Calculated properties

* one excess Mo atom in methyl-terminated silicate glass (SiCOH) having 2 methyl groups per 3 Si atoms, averaged over the lowest-energy site in each cell: r2SCAN+rVV10 on r2SCAN geometries (remark: not checked against measurements; the glass is a bond-switching model) double donor level (+1/+2) above E_v 1.73 eV, donor level (0/+1) above E_v 3.64 eV
* wurtzite gallium(III) nitride (P63mc), Rh dopant on a Ga site (RhGa), total magnetic moment 2 μB for q = 0 and 3 μB for q = -1: DFT-HSE06 acceptor level (-1/0) above E_v 2.04 eV, acceptor level (-1/0) below E_c 1.17 eV
* beta-Si3N4 (P63/m), As on N's site, on the N site with 3 Si neighbours at a mean 1.74 Å, net spin 1 μB at charge -1 and 0 μB at charge -2, in a metastable form at charge -1: DFT-r2SCAN (remark: one charge is never the lowest (negative U); this method missed its lab check) double acceptor level (-2/-1) above E_v 3.01 eV, double acceptor level (-2/-1) below E_c 1.98 eV
* α-aluminium oxide, interstitial Ni atom (Ni_i): DD-RSH-CAM (remark: a lower state may be missing; less sure for a partly filled d or f shell; a charge may not be stable; the carriers may be the host's own; the host's gap may be too wide; this method missed its lab check) transition level (+3/+4) above E_v 0.21 eV, transition level (+3/+4) below E_c 9.77 eV
* free-standing 1T-PtSe2 monolayer with Ti at the Se site: r2SCAN+rVV10 (remark: the same atoms are lower as another defect; such values missed their lab check) donor level (0/+1) above E_v -0.19 eV, donor level (0/+1) below E_c 1.76 eV, CTL (+1/0) w.r.t. vacuum -6.14 eV, acceptor level (-1/0) above E_v 1.37 eV, acceptor level (-1/0) below E_c 0.20 eV, CTL (0/-1) w.r.t. vacuum -4.58 eV
* Nb-for-Mo substitution in a freestanding monolayer of MoSi2N4: dielectric-dependent range-separated hybrid r2SCAN (remark: such values missed their lab check) acceptor level (-1/0) above E_v 0.86 eV, acceptor level (-1/0) below E_c 1.99 eV, CTL (0/-1) w.r.t. vacuum -5.17 eV
* diamond cubic elemental silicon (Fd-3m), Ni-S pair (Ni_i–S_Si), overall spin moment 0 μB when the defect charge is 0, 1 μB when it is -1, metastable arrangement when it is 0: DFT-r2SCAN (remark: it has rearranged away from the named sites; this method missed its lab check) acceptor level (-1/0) above E_v 0.54 eV, acceptor level (-1/0) below E_c 0.23 eV
* hexagonal boron nitride, Ir dopant on a B site (IrB): DFT-HSE06 (remark: spin-orbit coupling matters here, and is left out; less sure for a partly filled d or f shell; the host's gap may be too narrow) triple acceptor level (-3/-2) above E_v 5.20 eV, triple acceptor level (-3/-2) below E_c 0.31 eV
* sinoite (disilicon dinitride oxide), Fe dopant on a Si site (FeSi): r2SCAN with HSE06 band edges (remark: less sure for a partly filled d or f shell; the host's gap may be too narrow; this method missed its lab check) donor level (0/+1) above E_v 0.84 eV, donor level (0/+1) below E_c 5.78 eV, acceptor level (-1/0) above E_v 1.74 eV, acceptor level (-1/0) below E_c 4.88 eV
* one excess Ir atom in methyl-terminated silicate glass (SiCOH) having 2 methyl groups per 3 Si atoms, averaged over the lowest-energy site in each cell: DD-PBE0 on r2SCAN geometries (remark: not checked against measurements; the glass is a bond-switching model) donor level (0/+1) above E_v 5.09 eV, acceptor level (-1/0) above E_v 6.25 eV
* S-site N2 substitutional in a freestanding trigonal-prismatic (2H) WS2 monolayer: r2SCAN+rVV10 (remark: the same atoms are lower as another defect; such values missed their lab check) donor level (0/+1) above E_v -0.01 eV, donor level (0/+1) below E_c 1.98 eV, CTL (+1/0) w.r.t. vacuum -5.96 eV, acceptor level (-1/0) above E_v 2.10 eV, acceptor level (-1/0) below E_c -0.13 eV, CTL (0/-1) w.r.t. vacuum -3.85 eV
* hexagonal lanthanum(III) oxide (P-3m1), interstitial Ag atom (Ag_i): r2SCAN with HSE06 band edges (remark: a lower state may be missing; less sure for a partly filled d or f shell; r2SCAN misplaces the host's 4f levels; the host's gap may be too narrow) triple donor level (+2/+3) above E_v 0.79 eV, triple donor level (+2/+3) below E_c 4.50 eV, double donor level (+1/+2) above E_v 1.03 eV, double donor level (+1/+2) below E_c 4.25 eV, transition level (-1/+1) above E_v 4.01 eV, transition level (-1/+1) below E_c 1.28 eV
* Ge vacancy in free-standing puckered monolayer GeSe: dielectric-dependent range-separated hybrid r2SCAN (remark: one charge is never the lowest in HSE06 (negative U); an unsure charge correction; a charge is only barely stable; such values missed their lab check) double donor level (+1/+2) above E_v 0.21 eV, double donor level (+1/+2) below E_c 2.45 eV, CTL (+2/+1) w.r.t. vacuum -5.31 eV, double acceptor level (-2/-1) above E_v 1.50 eV, double acceptor level (-2/-1) below E_c 1.16 eV, CTL (-1/-2) w.r.t. vacuum -4.02 eV
* quartz-type germanium oxide, Hf dopant on a Ge site (HfGe): r2SCAN with HSE06 band edges + a polaron self-interaction correction (remark: spin-orbit coupling matters here, and is left out; less sure for a partly filled d or f shell; the host's gap may be too narrow) donor level (0/+1) above E_v 1.01 eV, donor level (0/+1) below E_c 4.47 eV
* corundum-type gallia, B dopant on an O site (BO): G0W0@r2SCAN + r2SCAN relaxation energies (remark: an unsure finite-size correction; the host's gap may be too narrow; the carriers probably lie mostly on the host's atoms; not converged with the cell's size; not checked against measurements) transition level (+3/+5) above E_v 2.10 eV
* baddeleyite-type hafnium dioxide, interstitial Cu atom (Cu_i), lowest formation energy configuration for each q: DD-r2SCAN (remark: not checked against measurements) transition level (-1/+1) above E_v 5.41 eV, shift per unit pressure of the (+1/-1) defect level measured from the valence band edge, E_T − E_V 22 meV/GPa, pressure coefficient of the depth of the (+1/-1) charge transition level below the conduction band edge -14 meV/GPa
* indium gallium zinc oxide (InGaZnO4) (P2/m), H-vacancy pair (H_i–Vac_Ga), cation-ordered cell, M = 0 μB at charge 0, M = 1 μB at charge -1, metastable structure in charge state 0: DD-r2SCAN (remark: one charge is never the lowest (negative U); a lower electronic state was found) acceptor level (-1/0) above E_v 0.02 eV, acceptor level (-1/0) below E_c 4.07 eV
* In on W's site in free-standing monolayer 2H-WSe2: rev-vdW-DF2 (remark: such values missed their lab check) double acceptor level (-2/-1) above E_v 1.77 eV, double acceptor level (-2/-1) below E_c -0.17 eV, CTL (-1/-2) w.r.t. vacuum -3.54 eV
* zircon-type ZrSiO4, Cl dopant on an O site (ClO): DFT-HSE06 (remark: the host's gap may be too narrow; this method missed its lab check) transition level (-1/+1) above E_v 5.04 eV, transition level (-1/+1) below E_c 1.41 eV
* Al adsorbed on free-standing single-layer InSe: r2SCAN+rVV10 (remark: depends on the cell's size; the same atoms are lower as another defect; such values missed their lab check) acceptor level (-1/0) above E_v 2.07 eV, acceptor level (-1/0) below E_c 0.00 eV, CTL (0/-1) w.r.t. vacuum -4.20 eV
* 4H-carborundum (P63mc), F-B pair (FC–BSi), lowest formation energy configuration for each q: DFT-r2SCAN (remark: its two charges lie on unlike sites or axes; not checked against measurements) transition level (0/+2) above E_v 1.35 eV, shift per unit pressure of the (+2/0) defect level measured from the valence band edge, E_T − E_V 4 meV/GPa, pressure coefficient of the depth of the (+2/0) charge transition level below the conduction band edge -2 meV/GPa
* monoclinic zirconium oxide, Ge dopant on a Zr site (GeZr), lowest formation energy configuration for each q: DFT-HSE06 (remark: not checked against measurements) donor level (0/+1) above E_v 0.61 eV, shift per unit pressure of the (+1/0) defect level measured from the valence band edge, E_T − E_V -1 meV/GPa, pressure coefficient of the depth of the (+1/0) charge transition level below the conduction band edge -2 meV/GPa
* ordered Hf0.5Zr0.5O2 (Pc), N dopant on an O site (NO), ordered alloy, lowest-energy configuration for each charge state: DD-r2SCAN (remark: not checked against measurements) double donor level (+1/+2) above E_v 2.17 eV, shift per unit pressure of the (+2/+1) defect level measured from the valence band edge, E_T − E_V -9 meV/GPa, pressure coefficient of the depth of the (+2/+1) charge transition level below the conduction band edge 22 meV/GPa
* Ga_Sn substitutional impurity in free-standing monolayer SnS with a puckered honeycomb lattice: rev-vdW-DF2 (remark: such values missed their lab check) transition level (-1/+1) above E_v 0.74 eV, transition level (-1/+1) below E_c 0.77 eV, CTL (+1/-1) w.r.t. vacuum -4.05 eV